Crystal & Symmetry & System & Functional & Result & observed \\
\hline
CrSiTeO7 & P1 & - & r2SCAN+rVV10 & site magnetic moment (max.) 2.28 μB; saturation magnetization 0.00 T; energy of the lowest non-ferromagnetic order relative to the ferromagnetic state -165 meV per magnetic atom & - \\
Li7V5S12 & P-1 & - & DFT (r2SCAN) & shear modulus μ 39 GPa; tensile modulus 97 GPa & - \\
Ti2Fe3Co4Si3 & P-3m1 & - & DFT (r2SCAN) & total magnetic moment per atom 0.67 μB/atom & - \\
In2Ge2Te & I4_1/amd & (116) face & r2SCAN+rVV10 & surface formation energy 0.67 J m-2 & - \\
Fe3Co4Ga & Im-3m & - & DFT (r2SCAN) & total magnetic moment per atom 1.86 μB/atom & - \\
Fe6O8(OH)2·H2O & C2 & - & derived from the RPA on the spins' coupling (on r2SCAN+U's orbitals) & RPA energy of the ferromagnetic state relative to the most stable antiparallel order 224 meV per magnetic atom & - \\
CaRuO5 & P2_1/c & - & DFT (r2SCAN) & average volume per atom 13.9 Å^3/atom & - \\
GeV2O7 & R-3c & - & r2SCAN+rVV10 & D_calc 3.20 g/cm3; energy relative to competing phases 27 meV atom⁻¹; cohesive energy E_c 5.68 eV/atom & - \\
Ag2MnV3S8 & P2_13 & - & r2SCAN+rVV10 & total magnetic moment per atom 0.57 μB/atom & - \\
rock-salt SrSe & Fm-3m & - & DFT (r2SCAN) & ΔE_f -2.38 eV/atom & formation enthalpy = -385.8 kJ/mol (298 K) \\
Al2Ge & Imma & - & DFT (r2SCAN) & average volume per atom 18.6 Å^3/atom & - \\
In3WO6 & P-1 & - & r2SCAN+U & energy relative to competing phases 104 meV atom⁻¹ & - \\